First-principles data

crystal & method & result \\
\hline
junction between InxAl1−xP (x = 0.8125) and InP (substrate: InP(001)) & HSE06+SOC & electron barrier from the first layer into the second -0.250 eV; hole barrier from the first layer into the second -0.041 eV; calculated first layer's gap 1.676 eV; calculated second layer's gap 1.384 eV \\
Fm-3m CsH(110) on P42/nmc ZrO2(100) & r2SCAN+rVV10 & work of separation 1.26 J/m²; shortest distance across 2.14 Å; interface dipole -2.66 eV \\